Simulation summary

Calculations on Mo(CO)6 adsorbed on a full inhibitor layer of bis(dimethylamino)dimethylsilane (bound by SiMe2(NMe2)2 → SiC4H12N* + C2H6N*; 1.1 per nm²), less one molecule per cell, on clean TiN (100) facet (surface cell area 1.78 nm²) with rev-vdW-DF2//r²SCAN+rVV10 (remark: not checked against measurements; its electronic state is in doubt) yield an adsorption energy for molecular (undissociated) adsorption, negative if favorable of -1.25 eV.
Calculations on tricarbonyl(trimethylenemethane)ruthenium adsorbed on a full inhibitor layer of butylphosphonic acid (bound by BuPO3H2 → PC4H10O3* + ½ H2; 4.8 per nm²), less one molecule per cell, on pristine Pt(111) (surface cell area 1.67 nm²) with r²SCAN+rVV10 (remark: not checked against measurements; the reference layer relaxed to a lower form) yield an adsorption energy for molecular (undissociated) adsorption, negative if favorable of -0.77 eV.
Calculations on trimethylgallium adsorbed on a full inhibitor layer of (dimethylamino)trimethylsilane (bound by SiMe3(NMe2) + H* → SiC3H9* + C2H7N; 2.8 per nm²), less one molecule per cell, on amorphous SiO2 surface bearing 4.1 OH groups per nm² (surface cell area 1.45 nm²) with HSE06-D3(BJ)//r²SCAN+rVV10 (remark: not checked against measurements; one patch of a glass that a learned potential made; the slab has a lower form) yield an adsorption energy for molecular (undissociated) adsorption, negative if favorable of -0.63 eV.
Calculations on MoCl5 adsorbed on β-Si3N4(0001) surface terminated with 6.0 Si-H and 6.0 NH groups per nm² (surface cell area 1.50 nm²) with r²SCAN+rVV10 (remark: not checked against measurements; includes a rearrangement of the surface; the adsorbed molecule has a nearly broken bond) yield an adsorption energy for molecular (undissociated) adsorption, negative if favorable of -1.04 eV.
Calculations on (cyclopentadienyl)indium adsorbed on a full inhibitor layer of (dimethylamino)trimethylsilane (bound by SiMe3(NMe2) → SiC5H14N* + ½ H2; 2.0 per nm²) on pristine Mo(110) (surface cell area 1.54 nm²) with optB88-vdW//r²SCAN+rVV10 (remark: not checked against measurements; it binds more strongly between the inhibitors) yield an adsorption energy for molecular (undissociated) adsorption, negative if favorable of -0.51 eV.
Calculations on tricarbonyl(2,3-dimethylbutadiene)ruthenium adsorbed on H-terminated Ru(0001) with one H atom in every fcc hollow (surface cell area 1.01 nm²) with rev-vdW-DF2//r²SCAN+rVV10 (remark: not checked against measurements) yield an adsorption energy for molecular (undissociated) adsorption, negative if favorable of -0.55 eV.
Calculations on tricarbonyl(cycloheptatriene)molybdenum adsorbed on amorphous WO3 with 4.1 OH/nm² (model of the native oxide on W) (surface cell area 1.46 nm²) with optB88-vdW//r²SCAN+rVV10 (remark: not checked against measurements; one patch of a glass that a learned potential made) yield an adsorption energy for molecular (undissociated) adsorption, negative if favorable of -1.05 eV.
Calculations on (2,4-dimethylpentadienyl)(ethylcyclopentadienyl)ruthenium adsorbed on a full inhibitor layer of butanethiol (bound by BuSH → C4H9S* + ½ H2; 6.1 per nm²), less one molecule per cell, on pristine Cu(111) (surface cell area 1.48 nm²) with optB88-vdW//r²SCAN+rVV10 (remark: not checked against measurements) yield an adsorption energy for molecular (undissociated) adsorption, negative if favorable of -0.84 eV.
Calculations on (1-ethyl-1,4-cyclohexadiene)(ethylbenzene)ruthenium adsorbed on pristine Co(0001) (surface cell area 1.47 nm²) with rev-vdW-DF2//r²SCAN+rVV10 (remark: this method missed its lab check on desorption; the adsorbed molecule has a nearly broken bond) yield an adsorption energy for molecular (undissociated) adsorption, negative if favorable of -1.89 eV.
With r²SCAN+rVV10, we obtain for H2 adsorbed on non-crystalline TiO2 with 4.1 OH nm⁻², on which O-H* + MoOCl4 → O-MoOCl3* + HCl has taken place (surface cell area 1.46 nm²) (remark: not checked against measurements; one patch of a glass that a learned potential made) an adsorption energy for molecular (undissociated) adsorption, negative if favorable of -0.07 eV.
Calculations on Mo(CO)6 adsorbed on a full inhibitor layer of 1-octanethiol (bound by OctSH → C8H17S* + ½ H2; 6.1 per nm²), less one molecule per cell, on bare W(110) (1.48 nm² cell) with r²SCAN+rVV10 (remark: not checked against measurements) yield an adsorption energy for molecular (undissociated) adsorption, negative if favorable of -0.34 eV.
With ωB97M-V//r²SCAN+rVV10, we obtain for H2 adsorbed on amorphous Ta2O5 at an OH density of 4.7 nm⁻², with the O-Ru(C5H5)* product of RuCp2 + O-H* → O-Ru(C5H5)* + CpH (surface cell area 1.27 nm²) (remark: not checked against measurements; a bond of the adsorbed molecule is much longer than in the gas; one patch of a glass that a learned potential made; the reference surface relaxed to a lower form; the slab has a lower form) an adsorption energy for molecular (undissociated) adsorption, negative if favorable of -0.55 eV.
With r²SCAN+rVV10, we obtain for tricarbonyl(2,3-dimethylbutadiene)ruthenium adsorbed on OH-terminated wurtzite ZnO(0001) with a bridging hydroxyl density of 5.6 nm⁻² (surface cell area 1.08 nm²) (remark: not checked against measurements; a lower, reacted state exists; the polar slab has an unscreened field) an adsorption energy for molecular (undissociated) adsorption, negative if favorable of -0.85 eV.
With optB88-vdW//r²SCAN+rVV10, we obtain for MoO2Cl2 adsorbed on a full inhibitor layer of (dimethylamino)trimethylsilane (bound by SiMe3(NMe2) + H* → SiC3H9* + C2H7N; 3.1 per nm²) on hydroxylated monoclinic HfO2(-111) surface with 2.3 terminal and 2.3 bridging OH groups per nm² (surface cell area 1.31 nm²) (remark: not checked against measurements) an adsorption energy for molecular (undissociated) adsorption, negative if favorable of -0.46 eV.
Calculations on tetrakis(dimethylamido)hafnium adsorbed on a full inhibitor layer of aniline (bound by aniline + OH* → C6H6N* + H2O; 3.8 per nm²) on disordered RuO2 layer on Ru(0001), with 3.8 OH per nm² (a model of ruthenium's native oxide) (1.57 nm² cell) with rev-vdW-DF2//r²SCAN+rVV10 (remark: not checked against measurements; its electronic state is in doubt; one patch of a glass that a learned potential made) yield an adsorption energy for molecular (undissociated) adsorption, negative if favorable of -0.58 eV.
With ωB97M-V//r²SCAN+rVV10, we obtain for trimethylindium adsorbed on a full inhibitor layer of (dimethylamino)trimethylsilane (bound by SiMe3(NMe2) + H* → SiC3H9* + C2H7N; 2.7 per nm²) on amorphous Al2O3 surface bearing 7.2 OH groups per nm² (surface cell area 1.11 nm²) (remark: not checked against measurements; one patch of a glass that a learned potential made; the slab has a lower form) an adsorption energy for molecular (undissociated) adsorption, negative if favorable of -0.71 eV.